{"compound": "perovskite-type BaTiO₃ in which tin replaces 4 of the titanium atoms in 8 formula units", "system": "one quasi-random cell, stress-free", "method": "r2SCAN+rVV10", "remark": "not checked against measurements", "energy relative to 0.5 perovskite BaTiO3 + 0.5 perovskite BaSnO3 [meV per formula unit]": -4.0}